First-principles data

We ran r²SCAN on Li substituting for Zn in SrIrZn2 in P63/mmc (1 in 16) and found that its cell parameter a is 4.310 Å, its lattice constant c is 10.68 Å, its average of the 6 shortest interatomic distances from the doping site is 2.591 Å and its relative change in volume per atom is -0.112 %.

We ran vdW-DF2 on orthorhombic Cu21Si2Ge in Immm, no. 71 (remark: doubtful: it includes the strain energy of another functional's geometry) and found that its heat of formation is 0.2 eV/atom.

When a (11-20) slab of trigonal Ta3MoGa2C2 in P3m1, no. 156 (7.7 Å slab) is calculated with r2SCAN+SOC, the surface energy σ is 2.6 J/m^2.

When monoclinic Sc4TaNb3O16 in C2, no. 5 is calculated with GGA-PBEsol, the CBM effective mass is 2.11 m₀.